Simulation summary

With optB88-vdW//r2SCAN+rVV10, we obtain for the reaction C3H7O* + H2O → iPrOH + OH* at a full inhibitor layer of isopropanol (bound by iPrOH + OH* → C3H7O* + H2O; 5.0 per nm²) on a-HfO2 with an OH site density of 6.7 sites/nm² (1.19 nm² of surface per supercell) (remark: r2SCAN+rVV10 missed its lab check on layers' densities and losses; one patch of a glass that a learned potential made; other bonds change too; the product isn't quite the equation's) a net reaction energy with reactants and products at infinite separation of 0.22 eV.